DFT results

We ran GGA-PBEsol on Cs2VI3F in Immm (+1% uniaxial strain along [010]) and found that its net magnetic moment μ is 0.4 μ_B/atom.